Calculated properties

gas-phase reaction InCl3 + PH3 → In(PH2)Cl2 + HCl by transition-state theory with Eckart tunneling on CCSD(T)//ωB97X-D3(BJ) (remark: the same calculation in ωB97M-V missed its lab check on rates; its basis overbinds saddles with such heavy atoms, so the barrier is probably too low) -> log₁₀ of the second-order rate constant (cm³ molecule⁻¹ s⁻¹) in the infinite-pressure limit at 100 °C -21.6, log₁₀ of the second-order rate constant (cm³ molecule⁻¹ s⁻¹) in the infinite-pressure limit at 200 °C -19.8, log₁₀ of the second-order rate constant (cm³ molecule⁻¹ s⁻¹) in the infinite-pressure limit at 300 °C -18.6, log₁₀ of the second-order rate constant (cm³ molecule⁻¹ s⁻¹) in the infinite-pressure limit at 400 °C -17.7
the gas-phase reaction Hf(CH3O)(MeCp)2(CH3) + HOSiH2OSiH2OH → Hf(OSiH2OSiH2OH)(MeCp)2(CH3) + CH3OH, path: proton relay through the neighboring OH; second reactant: a molecular model of a pair of neighbouring silanols; surface modeled: silica by transition-state theory with Eckart tunneling on PW6B95-D3(BJ)//ωB97X-D3(BJ) (remark: not checked against measurements; the direct proton transfer may be lower; overstated, as the saddle lies below the reactants) -> log₁₀ of the second-order rate constant (cm³ molecule⁻¹ s⁻¹) in the infinite-pressure limit at 100 °C -18.3, log₁₀ of the second-order rate constant (cm³ molecule⁻¹ s⁻¹) in the infinite-pressure limit at 200 °C -18.4, log₁₀ of the second-order rate constant (cm³ molecule⁻¹ s⁻¹) in the infinite-pressure limit at 300 °C -18.4, log₁₀ of the second-order rate constant (cm³ molecule⁻¹ s⁻¹) in the infinite-pressure limit at 400 °C -18.5
vapor-phase conversion of BBr3 and SiCl(CH3)3 into BBr2Cl and SiBr(CH3)3 by exchange of ligands by transition-state theory with Eckart tunneling on PW6B95-D3(BJ)//ωB97X-D3(BJ) (remark: not checked against measurements) -> log₁₀ of the second-order rate constant (cm³ molecule⁻¹ s⁻¹) in the infinite-pressure limit at 100 °C -29.2, log₁₀ of the second-order rate constant (cm³ molecule⁻¹ s⁻¹) in the infinite-pressure limit at 200 °C -26.2, log₁₀ of the second-order rate constant (cm³ molecule⁻¹ s⁻¹) in the infinite-pressure limit at 300 °C -24.3, log₁₀ of the second-order rate constant (cm³ molecule⁻¹ s⁻¹) in the infinite-pressure limit at 400 °C -22.9
gas-phase oxidative addition IrCp + CH3OH → IrH(CH3O)Cp by transition-state theory with Eckart tunneling on PBE0-D3(BJ)//ωB97X-D3(BJ) (remark: the same calculation in ωB97M-V missed its lab check on rates; needs a change of spin, so may be far slower; another path, which needs no crossing of spins, may set the rate; overstated, as the saddle lies below the reactants; may be far slower at low pressure; strong spin-orbit coupling is left out) -> log10 of the high-pressure-limit rate constant (cm³ molecule⁻¹ s⁻¹) for the singlet pathway at 100 °C -9.4, log10 of the high-pressure-limit rate constant (cm³ molecule⁻¹ s⁻¹) for the singlet pathway at 200 °C -9.4, log10 of the high-pressure-limit rate constant (cm³ molecule⁻¹ s⁻¹) for the singlet pathway at 300 °C -9.6, log10 of the high-pressure-limit rate constant (cm³ molecule⁻¹ s⁻¹) for the singlet pathway at 400 °C -10.1
the gas-phase oxidative addition Rh(CH2CHCH2)(CO) + CH3OH → RhH(CH2CHCH2)(CH3O)(CO) by transition-state theory with Eckart tunneling on r²SCAN-D4//ωB97X-D3(BJ) (remark: the same calculation in ωB97M-V missed its lab check on rates; may be far slower at low pressure) -> log₁₀ of the second-order rate constant (cm³ molecule⁻¹ s⁻¹) in the infinite-pressure limit at 100 °C -16.0, log₁₀ of the second-order rate constant (cm³ molecule⁻¹ s⁻¹) in the infinite-pressure limit at 200 °C -15.7, log₁₀ of the second-order rate constant (cm³ molecule⁻¹ s⁻¹) in the infinite-pressure limit at 300 °C -15.5, log₁₀ of the second-order rate constant (cm³ molecule⁻¹ s⁻¹) in the infinite-pressure limit at 400 °C -15.3
gas-phase reaction of Ti(N(CH3)2)4 with SiH2Cl2 to form Ti(N(CH3)2)3(SiHCl2) and HN(CH3)2 by transition-state theory with Eckart tunneling on PBE0-D3(BJ)//ωB97X-D3(BJ) (remark: not checked against measurements; part of the path wasn't followed, so the barrier may be higher) -> log₁₀ of the second-order rate constant (cm³ molecule⁻¹ s⁻¹) in the infinite-pressure limit at 100 °C -25.2, log₁₀ of the second-order rate constant (cm³ molecule⁻¹ s⁻¹) in the infinite-pressure limit at 200 °C -23.2, log₁₀ of the second-order rate constant (cm³ molecule⁻¹ s⁻¹) in the infinite-pressure limit at 300 °C -21.8, log₁₀ of the second-order rate constant (cm³ molecule⁻¹ s⁻¹) in the infinite-pressure limit at 400 °C -20.9
protolytic ligand substitution of HfI4(g) with (CH3)3CNH2(g) that produces Hf((CH3)3CNH)I3(g) and releases HI(g) by transition-state theory with Eckart tunneling on ωB97M-V//ωB97X-D3(BJ) (remark: this method missed its lab check on rates) -> log₁₀ of the second-order rate constant (cm³ molecule⁻¹ s⁻¹) in the infinite-pressure limit at 100 °C -22.1, log₁₀ of the second-order rate constant (cm³ molecule⁻¹ s⁻¹) in the infinite-pressure limit at 200 °C -20.6, log₁₀ of the second-order rate constant (cm³ molecule⁻¹ s⁻¹) in the infinite-pressure limit at 300 °C -19.6, log₁₀ of the second-order rate constant (cm³ molecule⁻¹ s⁻¹) in the infinite-pressure limit at 400 °C -18.8
the gas-phase ligand exchange Sc(MeCp)3 + AlCl3 → Sc(MeCp)2Cl + Al(MeCp)Cl2 by transition-state theory with Eckart tunneling on PW6B95-D3(BJ)//ωB97X-D3(BJ) (remark: not checked against measurements; in ωB97M-V at 300 °C it's limited by collisions, so only an upper bound; overstated, as the saddle lies below the reactants) -> log₁₀ of the second-order rate constant (cm³ molecule⁻¹ s⁻¹) in the infinite-pressure limit at 100 °C -9.6, log₁₀ of the second-order rate constant (cm³ molecule⁻¹ s⁻¹) in the infinite-pressure limit at 200 °C -9.6, log₁₀ of the second-order rate constant (cm³ molecule⁻¹ s⁻¹) in the infinite-pressure limit at 300 °C -9.7, log₁₀ of the second-order rate constant (cm³ molecule⁻¹ s⁻¹) in the infinite-pressure limit at 400 °C -10.3
the gas-phase oxidative addition TaHCp2 + Si2H6 → TaH(SiH3)2Cp2 by transition-state theory with Eckart tunneling on r²SCAN-D4//ωB97X-D3(BJ) (remark: the same calculation in ωB97M-V missed its lab check on rates; spin-contaminated; needs a change of spin, so may be far slower; may be far slower at low pressure; strong spin-orbit coupling is left out) -> log10 of the high-pressure-limit rate constant (cm³ molecule⁻¹ s⁻¹) for the singlet pathway at 100 °C -19.7, log10 of the high-pressure-limit rate constant (cm³ molecule⁻¹ s⁻¹) for the singlet pathway at 200 °C -18.7, log10 of the high-pressure-limit rate constant (cm³ molecule⁻¹ s⁻¹) for the singlet pathway at 300 °C -18.0, log10 of the high-pressure-limit rate constant (cm³ molecule⁻¹ s⁻¹) for the singlet pathway at 400 °C -17.5
gas-phase reaction TaCl5 + HBr → TaBrCl4 + HCl by transition-state theory with Eckart tunneling on PW6B95-D3(BJ)//ωB97X-D3(BJ) (remark: the same calculation in ωB97M-V missed its lab check on rates) -> log₁₀ of the second-order rate constant (cm³ molecule⁻¹ s⁻¹) in the infinite-pressure limit at 100 °C -15.6, log₁₀ of the second-order rate constant (cm³ molecule⁻¹ s⁻¹) in the infinite-pressure limit at 200 °C -15.1, log₁₀ of the second-order rate constant (cm³ molecule⁻¹ s⁻¹) in the infinite-pressure limit at 300 °C -14.7, log₁₀ of the second-order rate constant (cm³ molecule⁻¹ s⁻¹) in the infinite-pressure limit at 400 °C -14.4
formation of RuH2(C2H5)I(PF3)3 from RuH2(PF3)3 and CH3CH2I by gas-phase oxidative addition by transition-state theory with Eckart tunneling on PBE0-D3(BJ)//ωB97X-D3(BJ) (remark: the same calculation in ωB97M-V missed its lab check on rates; may be far slower at low pressure; backside and radical paths weren't searched) -> log₁₀ of the second-order rate constant (cm³ molecule⁻¹ s⁻¹) in the infinite-pressure limit at 100 °C -25.6, log₁₀ of the second-order rate constant (cm³ molecule⁻¹ s⁻¹) in the infinite-pressure limit at 200 °C -23.6, log₁₀ of the second-order rate constant (cm³ molecule⁻¹ s⁻¹) in the infinite-pressure limit at 300 °C -22.3, log₁₀ of the second-order rate constant (cm³ molecule⁻¹ s⁻¹) in the infinite-pressure limit at 400 °C -21.4
the gas-phase ligand exchange Ta(CH3O)5 + SiH2Cl2 → Ta(CH3O)4Cl + SiH2ClOCH3 by transition-state theory with Eckart tunneling on r²SCAN-D4//ωB97X-D3(BJ) (remark: not checked against measurements; overstated, as the saddle lies below the reactants) -> log₁₀ of the second-order rate constant (cm³ molecule⁻¹ s⁻¹) in the infinite-pressure limit at 100 °C -12.5, log₁₀ of the second-order rate constant (cm³ molecule⁻¹ s⁻¹) in the infinite-pressure limit at 200 °C -13.4, log₁₀ of the second-order rate constant (cm³ molecule⁻¹ s⁻¹) in the infinite-pressure limit at 300 °C -13.9, log₁₀ of the second-order rate constant (cm³ molecule⁻¹ s⁻¹) in the infinite-pressure limit at 400 °C -14.2